Simulation summary

[DFT (r2SCAN)] InTaF₆ [R3̄], (101̄1) surface plane: surface energy σ = 0.10 J/m²
[hybrid DFT (HSE06)] Al₂Ge₂O₇ [P1̄]: calculated min. direct gap = 5.35 eV
[r2SCAN+rVV10] ZnTiSb₂O₆ [R3]: calculated min. direct gap = 2.93 eV
[DFT (r2SCAN)] Hf₃Mn₂GaN [Fd3̄m]: total magnetic moment per atom = 0.00 μ_B/atom